amorphous SiO₂ (OH/Si = 1/6, modeled as Si₃₆O₇₅H₆), reaction Si-OH + NH3 → Si-NH2 + H2O of one molecule with one Si-OH bond, at one 1.61 Å bond picked as typical, with the attacked Si bonded to 4 O, and the leaving O to 1 H and 1 Si at an angle of 123° to the bond, in the product by r2SCAN+rVV10 (remark: the glass is a bond-switching model) -> Bader charge of the attacked Si 3.24 e, Bader charge of the molecule's N -1.68 e
amorphous carbon-doped silicon oxide (SiCOH) with a methyl/Si molar ratio of unity (represented by Si₂₂C₂₂O₃₃H₆₆), reaction Si-O + HF → Si-F + H-O of one molecule with one Si-O bond, at one 1.62 Å bond picked as typical, with the attacked Si bonded to 3 O and 1 C, and the leaving O to 2 Si at an angle of 150° to the bond, at the transition state by r2SCAN+rVV10 (remark: the glass is a bond-switching model) -> Bader charge of the attacked Si 3.15 e, Bader charge of the leaving O -1.56 e, Bader charge of the molecule's F -0.83 e, Bader charge of the transferred H 0.69 e
SiO₂ in the amorphous state, reaction Si-O + HF → Si-F + H-O of one molecule with one Si-O bond, at one 1.63 Å bond picked as typical, with the attacked Si bonded to 4 O, and the leaving O to 2 Si at an angle of 128° to the bond, in the product by r2SCAN+rVV10 (remark: a learned potential made the glass) -> Bader charge of the attacked Si 3.27 e, Bader charge of the leaving O -1.46 e, Bader charge of the molecule's F -0.86 e, Bader charge of the transferred H 0.65 e
phosphosilicate glass with one P to eight Si (modelled as Si32P4O74), reaction Si-O + HF → Si-F + H-O of one molecule with one Si-O bond, at one 1.63 Å bond picked for a low transition state, with the attacked Si bonded to 4 O, and the leaving O to 2 Si at an angle of 127° to the bond, at the transition state by r2SCAN+rVV10 (remark: the glass is a bond-switching model) -> Bader charge of the attacked Si 3.28 e, Bader charge of the leaving O -1.57 e, Bader charge of the molecule's F -0.79 e, Bader charge of the transferred H 0.70 e
a-SiC:H with 42 at.% H (modeled as Si₄₀C₄₄H₆₀), reaction Si-CH3 + HCl → Si-Cl + CH4 of one molecule with one Si-CH3 bond, at one 1.87 Å bond picked for a low transition state, with the attacked Si bonded to 1 H and 3 C, and the leaving C to 3 H and 1 Si at angles of 107°, 112° and 114° to the bond, in the product by r2SCAN+rVV10 (remark: the glass is a bond-switching model) -> Bader charge of the attacked Si 2.72 e, Bader charge of the molecule's Cl -0.78 e
Si₄₄O₆₆ model of amorphous SiOₓ with x = 1.5, reaction Si-Si + H2O → Si-OH + H-Si of one molecule with one Si-Si bond, at one 2.33 Å bond picked as typical, with the attacked Si bonded to 3 O and 1 Si, and the leaving Si to 1 O and 3 Si at angles of 104°, 108° and 114° to the bond, in the product by r2SCAN+rVV10 (remark: the glass is a bond-switching model) -> Bader charge of the attacked Si 3.26 e, Bader charge of the leaving Si 1.76 e, Bader charge of the molecule's O -1.51 e, Bader charge of the transferred H -0.66 e
hydrogenated amorphous silicon carbonitride (a-SiCN:H, 39 at.% H, Si₃₆N₂₂C₂₈H₅₄ cell), reaction Si-H + CH3OH → Si-OCH3 + H2 of one molecule with one Si-H bond, at one 1.49 Å bond picked as typical, with the attacked Si bonded to 2 H and 2 C, and the leaving H to 1 Si, before the molecule comes by r2SCAN+rVV10 (remark: the glass is a bond-switching model) -> Bader charge of the attacked Si 2.70 e, Bader charge of the leaving H -0.67 e
carbon-bridged OSG (SiCOH) with bridging CH₂:O = 1:3 (model Si₃₂C₁₆O₄₈H₃₂), reaction Si-O + NH3 → Si-NH2 + H-O of one molecule with one Si-O bond, at one 1.62 Å bond picked as typical, with the attacked Si bonded to 4 O, and the leaving O to 2 Si at an angle of 144° to the bond, with the molecule beside it, before it reacts by r2SCAN+rVV10 (remark: the glass is a bond-switching model) -> Bader charge of the attacked Si 3.27 e, Bader charge of the leaving O -1.64 e, Bader charge of the molecule's N -1.18 e, Bader charge of the transferred H 0.38 e
a-SiOCN (11 at.% H, Si₄₀O₄₀N₁₈C₁₀H₁₄ supercell), reaction Si-C + HF → Si-F + H-C of one molecule with one Si-C bond, at one 1.98 Å bond picked for a low product, with the attacked Si bonded to 3 O and 1 C, and the leaving C to 2 H and 2 Si at angles of 101°, 102° and 140° to the bond, before the molecule comes by r2SCAN+rVV10 (remark: the glass is a bond-switching model) -> Bader charge of the attacked Si 3.09 e, Bader charge of the leaving C -1.33 e
a-Si:H with 10 at.% H (H₁₂Si₁₀₈ model), reaction Si-Si + NH3 → Si-NH2 + H-Si of one molecule with one Si-Si bond, at one 2.37 Å bond picked as typical, with the attacked Si bonded to 4 Si, and the leaving Si to 4 Si at angles of 90°, 96° and 116° to the bond, before the molecule comes by r2SCAN+rVV10 (remark: a learned potential made the glass) -> Bader charge of the attacked Si 0.00 e, Bader charge of the leaving Si 0.03 e
amorphous silicon oxycarbide with 9% C and no H (modelled as Si42C10O64), reaction Si-O + H2O → Si-OH + H-O of one molecule with one Si-O bond, at one 1.67 Å bond picked for a low transition state, with the attacked Si bonded to 4 O, and the leaving O to 2 Si at an angle of 133° to the bond, with the molecule beside it, before it reacts by r2SCAN+rVV10 (remark: the glass is a bond-switching model; other bonds change too) -> Bader charge of the attacked Si 3.26 e, Bader charge of the leaving O -1.61 e, Bader charge of the molecule's O -1.32 e, Bader charge of the transferred H 0.67 e
Zn₂SiO₄ in the amorphous state, reaction Si-O + HF → Si-F + H-O of one molecule with one Si-O bond, at one 1.6 Å bond picked for a low transition state, with the attacked Si bonded to 4 O, and the leaving O to 1 Si and 1 Zn at an angle of 109° to the bond, in the product by r2SCAN+rVV10 (remark: a learned potential made the glass; other bonds change too) -> Bader charge of the attacked Si 3.25 e, Bader charge of the leaving O -1.29 e, Bader charge of the molecule's F -0.87 e, Bader charge of the transferred H 0.64 e
amorphous SiBCN with 8% H (modelled as Si28B24N54C8H10), reaction Si-N + H2O → Si-OH + H-N of one molecule with one Si-N bond, at one 1.72 Å bond picked as typical, with the attacked Si bonded to 3 N and 1 C, and the leaving N to 1 B and 2 Si at angles of 108° and 117° to the bond, at the transition state by r2SCAN+rVV10 (remark: the glass is a bond-switching model; other bonds change too; the attacked bond doesn't fully break) -> Bader charge of the attacked Si 3.00 e, Bader charge of the leaving N -2.15 e, Bader charge of the molecule's O -1.40 e, Bader charge of the transferred H 0.49 e
porous OSG (SiCOH) with CH3/Si = 2/3 (Si₂₇C₁₈O₄₅H₅₄ cell), reaction Si-O + NH3 → Si-NH2 + H-O of one molecule with one Si-O bond, at one 1.64 Å bond picked for a low transition state, with the attacked Si bonded to 3 O and 1 C, and the leaving O to 2 Si at an angle of 128° to the bond, at the transition state by r2SCAN+rVV10 (remark: the glass is a bond-switching model) -> Bader charge of the attacked Si 3.12 e, Bader charge of the leaving O -1.56 e, Bader charge of the molecule's N -1.47 e, Bader charge of the transferred H 0.56 e
hydrogenated amorphous silicon carbonitride (SiCN:H) with 21% H (modelled as Si46N32C26H28), reaction Si-C + H2O → Si-OH + H-C of one molecule with one Si-C bond, at one 1.92 Å bond picked as typical, with the attacked Si bonded to 1 H, 1 N and 2 C, and the leaving C to 4 Si at angles of 97°, 111° and 119° to the bond, before the molecule comes by r2SCAN+rVV10 (remark: the glass is a bond-switching model) -> Bader charge of the attacked Si 2.80 e, Bader charge of the leaving C -2.66 e
7 at.% F-doped silica glass (SiOF) modeled as Si₃₆F₈O₆₈, reaction Si-F + H2O → Si-OH + HF of one molecule with one Si-F bond, at one 1.58 Å bond picked as typical, with the attacked Si bonded to F at 1.58, O at 1.60, O at 1.61 and O at 1.61 Å, and the leaving F to 1 Si, with the molecule beside it, before it reacts by r2SCAN+rVV10 (remark: the glass is a bond-switching model) -> Bader charge of the attacked Si 3.28 e, Bader charge of the leaving F -0.85 e, Bader charge of the molecule's O -1.27 e, Bader charge of the transferred H 0.62 e
Si₄O₅N₂ in the amorphous state, reaction Si-O + NH3 → Si-NH2 + H-O of one molecule with one Si-O bond, at one 1.61 Å bond picked as typical, with the attacked Si bonded to 3 O and 1 N, and the leaving O to 2 Si at an angle of 149° to the bond, with the molecule beside it, before it reacts by r2SCAN+rVV10 (remark: a learned potential made the glass) -> Bader charge of the attacked Si 3.24 e, Bader charge of the leaving O -1.64 e, Bader charge of the molecule's N -1.22 e, Bader charge of the transferred H 0.40 e
Si₃₀C₁₀O₅₅H₃₀ supercell representing OSG (SiCOH) with 1 terminal methyl per 3 Si, reaction Si-O + H2 → Si-H + H-O of one molecule with one Si-O bond, at one 1.63 Å bond picked for a low transition state, with the attacked Si bonded to 4 O, and the leaving O to 2 Si at an angle of 126° to the bond, with the molecule beside it, before it reacts by r2SCAN+rVV10 (remark: the glass is a bond-switching model) -> Bader charge of the attacked Si 3.26 e, Bader charge of the leaving O -1.63 e, Bader charge of the molecule's attacking H 0.00 e, Bader charge of the transferred H 0.00 e
amorphous Si₅₂N₅₆H₁₆ (a model of Si-rich SiN:H at 13 at.% H concentration), reaction Si-H + H2O → Si-OH + H2 of one molecule with one Si-H bond, at one 1.48 Å bond picked as typical, with the attacked Si bonded to 1 H and 3 N, and the leaving H to 1 Si, at the transition state by r2SCAN+rVV10 (remark: the glass is a bond-switching model) -> Bader charge of the attacked Si 3.09 e, Bader charge of the leaving H -0.53 e, Bader charge of the molecule's O -1.40 e, Bader charge of the transferred H 0.50 e
amorphous MgSiO3, reaction Si-O + H2O → Si-OH + H-O of one molecule with one Si-O bond, at one 1.61 Å bond picked as typical, with the attacked Si bonded to 4 O, and the leaving O to 1 Si and 3 Mg at angles of 82°, 99° and 113° to the bond, before the molecule comes by r2SCAN+rVV10 (remark: a learned potential made the glass) -> Bader charge of the attacked Si 3.22 e, Bader charge of the leaving O -1.63 e
Si₂N₂O in the amorphous state, reaction Si-N + NH3 → Si-NH2 + H-N of one molecule with one Si-N bond, at one 1.79 Å bond picked for a low transition state, with the attacked Si bonded to 4 N, and the leaving N to 3 Si at angles of 93° and 156° to the bond, at the transition state by r2SCAN+rVV10 (remark: a learned potential made the glass) -> Bader charge of the attacked Si 3.09 e, Bader charge of the leaving N -2.18 e, Bader charge of the molecule's N -1.54 e, Bader charge of the transferred H 0.52 e
Si₄₀O₇₀ model of amorphous SiOₓ with x = 1.75, reaction Si-O + H2O → Si-OH + H-O of one molecule with one Si-O bond, at one 1.63 Å bond picked for a low transition state, with the attacked Si bonded to 4 O, and the leaving O to 2 Si at an angle of 137° to the bond, at the transition state by r2SCAN+rVV10 (remark: the glass is a bond-switching model) -> Bader charge of the attacked Si 3.27 e, Bader charge of the leaving O -1.54 e, Bader charge of the molecule's O -1.39 e, Bader charge of the transferred H 0.66 e
BPSG with an atomic ratio B:P:Si = 3:2:14 (modeled as Si₂₈B₆P₄O₇₅), reaction Si-O + H2 → Si-H + H-O of one molecule with one Si-O bond, at one 1.62 Å bond picked as typical, with the attacked Si bonded to 4 O, and the leaving O to 2 Si at an angle of 143° to the bond, at the transition state by r2SCAN+rVV10 (remark: the glass is a bond-switching model; a higher saddle may lie on the way) -> Bader charge of the attacked Si 3.21 e, Bader charge of the leaving O -1.54 e, Bader charge of the molecule's attacking H -0.62 e, Bader charge of the transferred H 0.60 e